ordered La3In0.5Al0.5 (P4/mmm) / r²SCAN / colour CIELAB (L*) 86 / colour CIELAB (a*) -1 / colour CIELAB (b*) 2 / colour CIELAB (C*) 3
Rb2PdBrCl3 (Amm2) / r²SCAN+rVV10 / electron density of states mass 1.7 m_e / effective density of conduction states at 300 K 5.6e+19 per cm³ / distance to the next conduction band 3.89 eV / hole mass 6.4 m_e / hole density of states mass 7.6 m_e / effective density of valence states at 300 K 5.2e+20 per cm³
Ti2Pd5Cu (I4/mmm) / r²SCAN / wavelength (dip in reflectance) 410 nm / reflectance (dip in reflectance) 58 %
NiRh2Sn4 (C2/m) / r²SCAN / wavelength (dip in reflectance) 400 nm / reflectance (dip in reflectance) 49 %
xenotime yttrium orthophosphate / r²SCAN / electron mass (in the ab plane) 1.7 m_e / electron mass (along c) 2.2 m_e
ZnMnTe2 (P-4m2) / r²SCAN+rVV10 / field gradient Vzz (Zn) 0.27 ×10²¹ V/m² / field gradient's asymmetry (Zn) 0.00 / quadrupole coupling size (Zn) 0.800 MHz / highest NQR line (Zn) 0.240 MHz / field gradient Vzz (Mn) -1.02 ×10²¹ V/m² / field gradient's asymmetry (Mn) 0.00
Ba2CdUO6 (Fm-3m) / r²SCAN shifted to the HSE06 gap+SOC / refractive index at long wavelengths 2.00 / electronic permittivity 4.01 / refractive index at 589 nm 2.05 / Abbe number 33 / onset of direct absorption at 1 per μm 4.41 eV / calculated onset above band gap 1.08 eV
Pu3PbH (Pm-3m) / r²SCAN / electrons per atom (filled shells, Pu 6d) 2.1 / band centre from the Fermi level (filled shells, Pu 6d) -2.50 eV / electrons per atom (filled shells, Pu 5f) 5.5 / band centre from the Fermi level (filled shells, Pu 5f) -1.16 eV / electrons per atom (filled shells, Pb 6s) 1.2 / band centre from the Fermi level (filled shells, Pb 6s) -8.81 eV
V3O5 (P2/c) / r²SCAN+U / mean Bader basin volume (V) 7.7 Å³ / mean Bader basin volume (O) 11.9 Å³
KCrGeSe3 (P21/m) / r²SCAN+rVV10 / calculated least direct gap 0.96 eV
Rb6Sn2S7 (P2_12_12_1) / r²SCAN+rVV10 / elastic constant (C44) 7.6 GPa / elastic constant (C55) 5.9 GPa / elastic constant (C66) 11.0 GPa
C4H8CuN2O6 (P2_1/c) / r²SCAN+rVV10 shifted to the HSE06 gap / refractive index at long wavelengths 1.54 / electronic permittivity 2.38 / refractive index at 589 nm 1.56 / birefringence at long wavelengths 0.096 / birefringence at 589 nm 0.101 / Abbe number 44
Y3Sb2As (P-3m1) / r²SCAN+rVV10 / field gradient Vzz (Sb) 0.04 ×10²¹ V/m² / field gradient's asymmetry (Sb) 0.00 / quadrupole coupling size (Sb) 0.557 MHz / highest NQR line (Sb) 0.167 MHz / field gradient Vzz (As) -1.19 ×10²¹ V/m² / field gradient's asymmetry (As) 0.00
Ta5W5Mo2 (C2/m) / r²SCAN / volume 17 Å³ per atom
Rb2SnAs2S6 (P-3) / r²SCAN+rVV10 / mean Bader charge (Rb) 0.83 e / mean Bader charge (Sn) 1.68 e / mean Bader charge (As) 0.82 e / mean Bader charge (S) -0.83 e
AgSb(SO4)2 (R-3) / r²SCAN / electrons per atom (filled shells, S 3p) 1.2 / band centre from the valence band top (filled shells, S 3p) -6.83 eV / electrons per atom (filled shells, O 2p) 4.9 / band centre from the valence band top (filled shells, O 2p) -3.73 eV
HfAu4Ga (Cmmm) / r²SCAN / electrons per atom (filled shells, Ga 4p) 2.5 / band centre from the Fermi level (filled shells, Ga 4p) -4.57 eV
La7Zr (Fm-3m) / r²SCAN / nearest neighbours (La–La) 3.66 Å / nearest neighbours (La–Zr) 3.66 Å
C4H8K2N4NiO10 (P2_1/c) / r²SCAN+SOC / r2SCAN gap with the coupling 1.94 eV
K3Ag(SO4)2 (P-3m1) / r²SCAN shifted to the HSE06 gap / onset of direct absorption at 1 per μm 6.73 eV / calculated onset above band gap 1.16 eV / onset of direct absorption at 10 per μm 7.35 eV / direct absorption at 589 nm 0.00 per μm / efficiency of an ideal solar cell 0.5 μm thick by direct absorption 0.0 %
C4H7GaO8 (Ibam) / r²SCAN+rVV10 / electron mass (along b) 4.4 m_e / electron mass (along c) 6.2 m_e / electron mass (along a) 8.4 m_e
CaRhPN (P4/nmm) / r²SCAN / resistivity times mean free path along worst axis 41.1 ×10⁻¹⁶ Ω m²
Rb3AsO3 (P2_13) / r²SCAN / electron effective mass 2.10 electron masses
NiPdPt (Cmcm) / r²SCAN / electrons per atom (filled shells, Ni 3d) 8.7 / band centre from the Fermi level (filled shells, Ni 3d) -2.39 eV / electrons per atom (filled shells, Pd 4d) 9.3 / band centre from the Fermi level (filled shells, Pd 4d) -2.70 eV / electrons per atom (filled shells, Pt 5d) 9.0 / band centre from the Fermi level (filled shells, Pt 5d) -3.32 eV